compound, space group, method, 4d-projected local density of states at the Fermi level per eV per yttrium atom, 5d-projected local density of states at the Fermi level per eV per platinum atom, 4s-projected local density of states at the Fermi level per eV per gallium atom, 4p-projected local density of states at the Fermi level per eV per gallium atom, 3p-projected local density of states at the Fermi level per eV per aluminum atom
YPt4Ga2Al, R-3m, DFT (r2SCAN), 0.34, 0.12, 0.035, 0.21, 0.15